{"formula": "ordered Cd0.875Hg0.125Se0.125Te0.875", "sg": "Pmm2", "xc": "M06", "computed band gap [eV]": 1.5}